DFT (PBEsol) predicts that ScPt2Ga in Cmcm, No. 63 has a V/N of 16 Å3/atom.
PBEsol+D3 predicts that Mg2PbZnTe4 in Pm (+0.5% uniaxial strain along [100]) has a calculated minimum direct band gap of 1.412 eV.